Computed values

When Al-site-doped AlP (F-43m) with 3.8×10²⁰ Zn atoms per cm³ (1.56% of that sublattice) (periodically repeated neutral dopants, lattice constants fixed at the undoped r2SCAN values, no SOC) is calculated with LAK on r²SCAN geometries (remark: not checked against measurements), the Fermi level penetration into the valence band (rigid bands of the pure host, same hole density) is 0.080 eV and the density of states at the Fermi energy for a rigid-band model of the pristine host with equal hole density is 7e+21 per eV per cm³.
When As-site-doped AlAs (F-43m) with 3.4×10²⁰ C atoms per cm³ (1.56% of that sublattice) (periodically repeated neutral dopants, lattice constants fixed at the undoped r2SCAN values, no SOC) is calculated with LAK on r²SCAN geometries (remark: not checked against measurements), the VBM position above E_F in the charged, jellium-compensated undoped cell with the same hole count is 0.092 eV.
We ran TASK on r²SCAN geometries on GaP (F-43m) with Ge on 6.25% of the P sites (1.5×10²¹ cm⁻³) (periodic array of neutral dopants, at the undoped r2SCAN lattice, no spin-orbit coupling) (remark: not checked against measurements) and found that its VBM position above E_F is 0.288 eV and its energy difference between the conduction band edge and the Fermi level (E_c − E_F) is 2.405 eV.
We ran r2SCAN on GaP (F-43m) with 6.25% of the Ga atoms replaced by Be (1.5×10²¹ cm⁻³) (periodically repeated neutral dopants, lattice constants fixed at the undoped r2SCAN values, no SOC) (remark: not checked against measurements) and found that its VBM position above E_F is 0.326 eV and its energy difference between the conduction band edge and the Fermi level (E_c − E_F) is 2.184 eV.
When ZnSe (F-43m) with 6.25% of the Se atoms replaced by N (1.4×10²¹ cm⁻³) (periodically repeated neutral dopants, lattice constants fixed at the undoped r2SCAN values, no SOC) is calculated with LAK on r²SCAN geometries (remark: not checked against measurements), the VBM position above E_F is 0.201 eV and the energy difference between the conduction band edge and the Fermi level (E_c − E_F) is 2.224 eV.
We ran r2SCAN on GaAlAs2 (P-4m2) with Si on 6.25% of the As sites (1.4×10²¹ cm⁻³) (ordered alloy, periodic array of neutral dopants, at the undoped r2SCAN lattice, no spin-orbit coupling) (remark: not checked against measurements) and found that its VBM position above E_F in the charged, jellium-compensated undoped cell with the same hole count is 0.285 eV.
When 2H-WS2 (P63/mmc) with a substitutional Sb_S density of 7.7×10²⁰ cm⁻³ (2.08% of the S sublattice) (neutral dopants periodically arranged in the layered bulk, cell fixed to the undoped r2SCAN+rVV10 one, spin-orbit interaction omitted) is calculated with LAK on r²SCAN+rVV10 geometries (remark: not checked against measurements), the VBM position above E_F in the charged, jellium-compensated undoped cell with the same hole count is 0.437 eV.
We ran HSE06 on r²SCAN geometries on Mg-doped GaAlAs2 (P-4m2, 1.4×10²¹ cm⁻³, 12.5% of Al sites substituted) (ordered alloy, neutral dopants in a periodic supercell, undoped r2SCAN lattice parameters, without SOC) (remark: not checked against measurements) and found that its VBM position above E_F in the charged, jellium-compensated undoped cell with the same hole count is 0.297 eV.
We ran LAK on r²SCAN geometries on InAlP2 (P-4m2) with Zn on 6.25% of the Al sites (6.8×10²⁰ cm⁻³) (ordered alloy, periodic array of neutral dopants, at the undoped r2SCAN lattice, no spin-orbit coupling) (remark: not checked against measurements) and found that its VBM position above E_F in the charged, jellium-compensated undoped cell with the same hole count is 0.199 eV.
We ran LAK on r²SCAN geometries on Zn-site-doped ZnTe (F-43m) with 2.8×10²⁰ Li atoms per cm³ (1.56% of that sublattice) (without spin-orbit coupling, r2SCAN+rVV10 cell size and shape kept as before doping, periodically spaced neutral dopants) (remark: not checked against measurements) and found that its VBM position above E_F in the charged, jellium-compensated undoped cell with the same hole count is 0.102 eV.
When GaSb (F-43m) with Cd on 6.25% of the Ga sites (1.1×10²¹ cm⁻³) (periodic array of neutral dopants, at the undoped r2SCAN+rVV10 lattice, no spin-orbit coupling) is calculated with TASK on r²SCAN geometries (remark: not checked against measurements), the Fermi level penetration into the valence band (rigid bands of the pure host, same hole density) is 0.415 eV and the density of states at the Fermi energy for a rigid-band model of the pristine host with equal hole density is 4.5e+21 per eV per cm³.
When GaAlAs2 (P-4m2) with Be on 12.5% of the Ga sites (1.4×10²¹ cm⁻³) (ordered alloy, periodic array of neutral dopants, at the undoped r2SCAN lattice, no spin-orbit coupling) is calculated with r2SCAN (remark: not checked against measurements), the Fermi level penetration into the valence band (rigid bands of the pure host, same hole density) is 0.287 eV and the density of states at the Fermi energy for a rigid-band model of the pristine host with equal hole density is 7.6e+21 per eV per cm³.
When AlSb (F-43m) with Ge on 6.25% of the Sb sites (1.1×10²¹ cm⁻³) (periodic array of neutral dopants, at the undoped r2SCAN+rVV10 lattice, no spin-orbit coupling) is calculated with HSE06 on r²SCAN geometries (remark: not checked against measurements), the Fermi level penetration into the valence band (rigid bands of the pure host, same hole density) is 0.277 eV and the density of states at the Fermi energy for a rigid-band model of the pristine host with equal hole density is 6.1e+21 per eV per cm³.